ωB97M(2) with measured sublimation enthalpies and rev-vdW-DF2's formation energy of the solid predicts that the reaction Ni(tmeda)Cl2(g) + 6 [AlH(CH3)2]2(g) → NiAl3(s) + 7 Al(CH3)3(g) + 2 Al(CH3)2Cl(g) + CH3N(CH3)CH2CH2NCH2(g) + 13/2 H2(g) (tmeda: tetramethylethylenediamine) (remark: the same calculation in ωB97M-V missed its lab check) has a change in enthalpy on reaction, ΔH, at 298 K of 2.13 eV.
CCSD(T) with measured sublimation enthalpies predicts that the reaction Ru(Me-amd)2(CO)2(g) + 1/2 CH3OH(g) → Ru(s) + 4 HCN(g) + 5/2 CO(g) + 4 CH4(g) (Me-amd: N,N'-dimethylacetamidinate) has a change in enthalpy on reaction, ΔH, at 298 K of 3.19 eV.
ωB97M(2) with measured sublimation enthalpies and rev-vdW-DF2's formation energy of the solid predicts that the reaction 13 Al(CH3CH(CH2)CH3)3(g) + 3 [CuI]3(g) → Cu9Al4(s) + 9 Al(CH3CH(CH2)CH3)2I(g) + 21 CH3C(CH2)CH3(g) + 21/2 H2(g) (remark: the same calculation in ωB97M-V missed its lab check) has a change in enthalpy on reaction, ΔH, at 298 K of 6.09 eV.
CCSD(T) with measured sublimation enthalpies gives the reaction W(C6H6)2(g) → W(s) + 2 C6H6(g) a change in enthalpy on reaction, ΔH, at 298 K of -2.23 eV.
ωB97M(2) with measured sublimation enthalpies gives the reaction Ir(hfac)(CO)2(g) + 3 CH3OH(g) → Ir(s) + 3/2 C2H2(g) + 7 CO(g) + 2 H2(g) + 6 HF(g) (hfac: hexafluoroacetylacetonate) (remark: the same calculation in ωB97M-V missed its lab check) a change in enthalpy on reaction, ΔH, at 298 K of 5.28 eV.
ωB97M(2) with measured sublimation enthalpies and rev-vdW-DF2's formation energy of the solid predicts that the reaction RuCl2(CO)3(g) + 5/2 AlH(CH3)2(g) → RuAl(s) + 5/4 Al(CH3)2Cl(g) + 1/4 AlCl3(g) + 3 CO(g) + 5/2 CH4(g) (remark: the same calculation in ωB97M-V missed its lab check) has a change in enthalpy on reaction, ΔH, at 298 K of -4.74 eV.
ωB97M-V with measured sublimation enthalpies gives the reaction Zn(C2H5)2(g) + 1/2 [NiCl2]2(g) → Ni(s) + ZnCl2(g) + C2H4(g) + C2H6(g) (remark: this method missed its lab check) a change in enthalpy on reaction, ΔH, at 298 K of -2.20 eV.
ωB97M-V with measured sublimation enthalpies gives the reaction CoCp2(g) + 10 HCOOH(g) → Co(s) + 20 CO(g) + 15 H2(g) (remark: this method missed its lab check) a change in enthalpy on reaction, ΔH, at 298 K of 13.78 eV.
CCSD(T) with measured sublimation enthalpies and rev-vdW-DF2's formation energy of the solid predicts that the reaction 3/2 [Cu(Me-amd)]2(g) + 3 [Al(CH3)2Cl]2(g) → Cu3Al(s) + 3 Al(Me-amd)Cl2(g) + 2 Al(CH3)3(g) + 6 CH3(g) (Me-amd: N,N'-dimethylacetamidinate) has a change in enthalpy on reaction, ΔH, at 298 K of 8.59 eV.
ωB97M-V with measured sublimation enthalpies and rev-vdW-DF2's formation energy of the solid predicts that the reaction 2 Co(tmeda)Cl2(g) + SiCl4(g) + 4 H2(g) → Co2Si(s) + 2 tmeda(g) + 8 HCl(g) (tmeda: tetramethylethylenediamine) (remark: this method missed its lab check) has a change in enthalpy on reaction, ΔH, at 298 K of 4.34 eV.
ωB97M-V with measured sublimation enthalpies and rev-vdW-DF2's formation energy of the solid gives the reaction 2 Ni(iPr-amd)2(g) + 7 Al(CH3)3(g) → Ni2Al3(s) + 4 Al(iPr-amd)(CH3)2(g) + 13 CH3(g) (iPr-amd: N,N'-diisopropylacetamidinate) (remark: this method missed its lab check) a change in enthalpy on reaction, ΔH, at 298 K of 10.72 eV.
ωB97M(2) with measured sublimation enthalpies and rev-vdW-DF2's formation energy of the solid gives the reaction ScCp3(g) + 1/2 Si3H8(g) → ScSi(s) + 1/2 cyclo[CH(SiH3)CHCHCHCH](g) + 5/2 CpH(g) (remark: the same calculation in ωB97M-V missed its lab check) a change in enthalpy on reaction, ΔH, at 298 K of 1.42 eV.
ωB97M-V with measured sublimation enthalpies and rev-vdW-DF2's formation energy of the solid predicts that the overall reaction 5 Ti(C₆H₆)₂(g) + 2 Si₂Cl₆(g) + 6 H₂(g) ⟶ Ti₅Si₄(s) + 10 C₆H₆(g) + 12 HCl(g) (remark: this method missed its lab check) has a change in enthalpy on reaction, ΔH, at 298 K of -2.58 eV.
ωB97M(2) with measured sublimation enthalpies and rev-vdW-DF2's formation energy of the solid predicts that the reaction Ni(dmap)2(g) + 4 SiH3Cl(g) → NiSi2(s) + Hdmap(g) + CH3N(CH3)CH2C(CH3)O(g) + 2 SiH2Cl2(g) + 4 H2(g) (Hdmap: 1-dimethylamino-2-propanol, dmap: 1-dimethylamino-2-propoxide) (remark: the same calculation in ωB97M-V missed its lab check) has a change in enthalpy on reaction, ΔH, at 298 K of -0.70 eV.
ωB97M-V with measured sublimation enthalpies predicts that the reaction Pt(MeCp)(CH3)3(g) + 18 N2O(g) → Pt(s) + 9 CO2(g) + 8 H2(g) + 18 N2(g) (remark: this method missed its lab check) has a change in enthalpy on reaction, ΔH, at 298 K of -54.67 eV.
ωB97M-V with measured sublimation enthalpies and rev-vdW-DF2's formation energy of the solid gives the reaction Co(EtCp)2(g) + H2(g) + 2 SiH4(g) → CoSi2(s) + 7 C2H4(g) (remark: this method missed its lab check) a change in enthalpy on reaction, ΔH, at 298 K of -0.25 eV.
CCSD(T) with measured sublimation enthalpies and rev-vdW-DF2's formation energy of the solid predicts that the reaction Ti(N(CH3)2)4(g) + 7 AlH3(N(CH3)3)(g) → Al3Ti(s) + 4 AlH2(N(CH3)2)(g) + 7 N(CH3)3(g) + 13/2 H2(g) has a change in enthalpy on reaction, ΔH, at 298 K of 2.59 eV.
ωB97M(2) with measured sublimation enthalpies and rev-vdW-DF2's formation energy of the solid predicts that the reaction Ni(EtCp)2(g) + SiCl4(g) + H2(g) → NiSi(s) + 2 cyclo[C(CHCH3)CHCHCHCH](g) + 4 HCl(g) (remark: the same calculation in ωB97M-V missed its lab check) has a change in enthalpy on reaction, ΔH, at 298 K of 4.42 eV.
CCSD(T) with measured sublimation enthalpies and rev-vdW-DF2's formation energy of the solid predicts that the balanced reaction 5 Ti(CH₃)Cl₃ + 11 Si₂H₆ → Ti₅Si₃ + 15 SiH₃Cl + 4 SiH₄ + 5 CH₄ (solid Ti₅Si₃, all other species gaseous) has a change in enthalpy on reaction, ΔH, at 298 K of -7.10 eV.
CCSD(T) with measured sublimation enthalpies and rev-vdW-DF2's formation energy of the solid gives the reaction MoO2Cl2(g) + 5 SiH2I2(g) → MoSi2(s) + SiCl2(g) + 2 SiO(g) + 5/2 H2(g) + 5 HI(g) + 5 I(g) a change in enthalpy on reaction, ΔH, at 298 K of 11.82 eV.
ωB97M(2) with measured sublimation enthalpies gives the reaction 1/2 [Cu(Me-amd)]2(g) + 1/2 AlI3(g) → Cu(s) + 1/2 AlI(g) + CH3CHNCH3(g) + HCN(g) + HI(g) (Me-amd: N,N'-dimethylacetamidinate) (remark: the same calculation in ωB97M-V missed its lab check) a change in enthalpy on reaction, ΔH, at 298 K of 3.01 eV.
ωB97M(2) with measured sublimation enthalpies predicts that the reaction 3/2 ScCp2Cl(g) → Sc(s) + 1/2 ScCl3(g) + 15/2 C2H2(g) (remark: the same calculation in ωB97M-V missed its lab check) has a change in enthalpy on reaction, ΔH, at 298 K of 18.72 eV.
ωB97M-V with measured sublimation enthalpies and rev-vdW-DF2's formation energy of the solid predicts that the reaction of gaseous TiI₄ with 4 SiH₃Cl(g) to give solid TiSi₂, 2 SiCl₂(g), 6 H₂(g) and 2 I2(g) (remark: this method missed its lab check) has a change in enthalpy on reaction, ΔH, at 298 K of 4.20 eV.
CCSD(T) with measured sublimation enthalpies and rev-vdW-DF2's formation energy of the solid gives the gas–solid reaction 2 Ni(CH₂CHCH₂)₂(g) + 3 SiH₂Cl₂(g) → Ni₂Si(s) + 2 SiHCl₃(g) + 4 CH₃CHCH₂(g) a change in enthalpy on reaction, ΔH, at 298 K of -4.78 eV.